First-principles data

compound, space group, case, method, remark, result
gas-phase dipolar dissociation e⁻ + AgCl(NH₃) → AgCl⁻ + NH₃⁺ + e⁻, -, -, CCSD(T)//ωB97X-D3(BJ), not checked against measurements, thermochemical threshold at 0 K 9.90 eV
CoSi, P2₁3, Sn_Si, DFT-PBEsol, not checked against measurements, "formation energy relative to the most stable Sn site in the extreme Co-rich limit, where a native defect has zero formation energy 0.00 eV; formation energy relative to the most stable Sn site in the extreme Si-rich limit, where a native defect has zero formation energy 0.00 eV; defect formation energy relative to the lowest-energy Sn site, with chemical potentials halfway between their extremes 0.00 eV"
gas-phase ion-pair formation e⁻ + MoCp(allyl)(CO) → Mo(allyl)(CO)⁺ + Cp⁻ + e⁻, -, -, PBE0-D3(BJ)//ωB97X-D3(BJ), not checked against measurements; a ground state's spin is unsure, thermochemical threshold at 0 K 9.20 eV
bixbyite In2O3, Ia-3, "Cr on In's site, charge 0, spin 3/2, on the In site with 6 O at a mean 2.18 Å, about S6 symmetry, nucleus: O with 4 In at 2.13 to 2.22 Å, 4.09 Å from the atom with the most spin, mean of 6 alike", hybrid DFT (HSE06), -, "isotropic ¹⁷O hyperfine constant A_iso -0.84 MHz; axial component of the ¹⁷O hyperfine tensor, (A∥ − A_iso)/2 -0.20 MHz; eQV_zz/h at the ¹⁷O nucleus 1.38 MHz; asymmetry of the EFG tensor 0.71; net spin within the atom's Voronoi cell 0.003 electrons; p-projected spin magnetization within the atom's PAW sphere 0.002 electrons"
H–N bond scission of NH* to H* + N* over the Co/Si termination of CoSi₂(110), -, -, harmonic transition-state theory on optB88-vdW//rev-vdW-DF2, the same calculation in rev-vdW-DF2 missed its lab check on barriers, "log10 of the rate constant of the forward reaction in s⁻¹ at 200 °C -3.2; log10 of the rate constant of the forward reaction in s⁻¹ at 300 °C -0.4; log10 of the rate constant of the forward reaction in s⁻¹ at 400 °C 1.6; log10 of the reverse rate constant in s⁻¹ at 300 °C, per site at unit coverages 6.5"
"stack of α-In2Se3-type Ga2Se3 (fourfold side up), α-In2Se3-type Ga2Se3 (fourfold side down) and α-In2Se3-type Ga2Se3 (fourfold side down) (bottom to top) in AcBbA BaAcB AbBcA stacking", -, "bottom-up stacking notation, uppercase anions", HSE06 on r2SCAN+rVV10 geometries, not checked against measurements, projected weight of the lowest-energy conduction band state on layer 2 from the bottom 48 %; projected weight of the lowest-energy conduction band state on layer 3 from the bottom 2 %
gas-phase dissociative ionization e⁻ + Al(SiMe3)Cl → AlCl⁺ + SiMe3 + 2 e⁻, -, -, CCSD(T)//ωB97X-D3(BJ), not checked against measurements, thermochemical threshold at 0 K 10.30 eV
hcp Co, P63/mmc, "Cu migration by the vacancy mechanism, path: the lowest for long-range travel, on Co's site, paired with a vacancy of Co", RPBE, -, diffusion barrier 0.86 eV
cubic diamond (C), -, "(V_C–As_C) defect complex, charge +1, spin 1, about D3d symmetry, nucleus: C with 4 C at 1.54 to 1.56 Å, 2.46 Å from the atom with the most spin, mean of 6 alike", DD-PBE0 on HSE06 geometries, -, isotropic ¹³C hyperfine coupling constant 3.30 MHz; ¹³C anisotropic hyperfine parameter b (A∥ = a + 2b) 1.18 MHz; net spin within the atom's Voronoi cell 0.016 electrons
amorphous SiO2, -, "reaction Si-O + H2 → Si-H + H-O of one molecule with one Si-O bond, at one 1.64 Å bond picked for a low product, with the attacked Si bonded to 4 O, and the leaving O to 2 Si at an angle of 157° to the bond", r2SCAN on r2SCAN+rVV10 geometries, "barely checked against measurements; a learned potential made the glass; probably about 0.2 eV too low, to judge by coupled cluster on molecules", transition-state energy relative to the gas-phase molecule and pristine glass 2.41 eV; E_a (from the molecule's lowest state next to the bond) 2.21 eV
diamond cubic Si, Fd3̄m, "Ag_Si, +1 charge state, 1 × 10²⁰ defects per cm³, at 300 K within the relaxation time approximation, excluding scattering by free carriers", HSE06 (partly with r2SCAN force constants) + T-matrix and Boltzmann transport, "the same calculation in r2SCAN missed its lab check on dopants that give free carriers; may not be converged in the phonon mesh; rough, as its electronic state depends on the k-points; rough, as an atom is too loosely held to be harmonic; the force constants are rough", frequency below which phonons contribute 50% of κ_L 4.0 THz; MFP at the 50% point of the phonon thermal conductivity accumulation function 29 nm
"HCOOH adsorbate on a fluorinated wurtzite-type ZnO(101̄0) slab, 11.9 F atoms/nm²", -, "coverage 0.75 per nm², reacted: split into CHO2 (on Zn) and H (on O), 1 O-H bond opened", rev-vdW-DF2//r2SCAN+rVV10, "not checked against measurements; the surface is metastable, as it has a lower form; other products may be lower", reactive adsorption energy relative to the gas-phase molecule (negative = exothermic) -0.93 eV
a-InGaZnO (In:Ga:Zn = 1:3:2), -, "Ga atom (neighbours O at 1.86, 1.88, 1.88 and 1.94 Å; nearest metal Ga at 3.04 Å; 3.99 Å from the defect) at an O vacancy holding one H (charge 0; as H on metal; the missing O was bonded to 1 Ga and 3 Zn; nearest metals Zn at 1.4 Å, Ga at 1.8 Å, Ga at 3.2 Å, Zn at 3.4 Å and Ga at 3.6 Å)", HSE06 on r2SCAN geometries, not checked against measurements; a learned potential made the glass; this method's Ga and In couplings were 30 to 70% too small in two measured radicals; the isotropic part lacks core polarization; this form is never the stable one in HSE06, ⁶⁹Ga isotropic HFC constant 45.3 MHz; ⁶⁹Ga hyperfine tensor principal component with the smallest absolute value 43.4 MHz; ⁶⁹Ga hyperfine coupling A_yy (intermediate-magnitude principal value) 43.9 MHz; ⁶⁹Ga HFC tensor principal value of greatest magnitude 48.5 MHz
beta-ZrF₄ (100), -, "ligand transfer F* + HI → I* + HF, which hands I to a top Zr atom (originally bonded to 6 F), A = 1.54 nm² per surface cell", transition-state theory on HSE06-D3(BJ)//r2SCAN+rVV10, r2SCAN+rVV10 missed its lab check on barriers; a lower path may exist; the products lie above the transition state, "log10 r (r in s⁻¹ per free site) from the gas phase at 1 Torr, 150 °C 0.2; log10 r (r in s⁻¹ per free site) from the gas phase at 1 Torr, 250 °C 0.5; log10 r (r in s⁻¹ per free site) from the gas phase at 1 Torr, 350 °C 0.8; log10 of the unimolecular rate constant in s⁻¹ at 150 °C, adsorbed state to transition state 4.3; log10 of the unimolecular rate constant in s⁻¹ at 250 °C, adsorbed state to transition state 5.8; log10 of the unimolecular rate constant in s⁻¹ at 350 °C, adsorbed state to transition state 6.8"
ordered Hf₀.₅Zr₀.₅O₂, Pc, "V_Zr, polar orthorhombic, layer-by-layer Hf/Zr ordering on (001), defect charge -2", DFT (r2SCAN), -, average Bader charge of 4 Hf atoms 3.4 Å from the defect center 2.65 e; net atomic charge from Bader analysis for one Zr atom 3.4 Å from the center of the defect 2.66 e; net atomic charge from Bader analysis for one Zr atom 3.5 Å from the center of the defect 2.66 e; average Bader charge of 2 O atoms 3.6 Å from the defect center -1.32 e; net atomic charge from Bader analysis for one Zr atom 3.8 Å from the center of the defect 2.63 e
"4H-SiC(0001), with one H on each top Si atom, after adsorbing 6.1 H per nm²", -, "removal of one surface atom as SiH2(g), A = 0.98 nm² per surface cell", HSE06//r2SCAN+rVV10, "not checked against measurements; a rebuilt layer, which a real surface needn't reach; an upper bound; on the hexagonally stacked one of this polytype's two terraces", "lowest removal energy found among the sites, with any ligands supplied by the surface 3.92 eV"